Computed values

compound, space group, method, heat of formation [eV/atom]
titanium bismuth antimonide Ti2BiSb3, Fmm2, r²SCAN, -0.34
thallium rhodium neptunium sulfide Tl2Rh2NpS6, C2/m, r²SCAN, -0.93
strontium platinum silicide SrPt4Si4, I4/m, r²SCAN, -0.87
gold tin antimonide Au3Sn3Sb, P21/m, r²SCAN, -0.02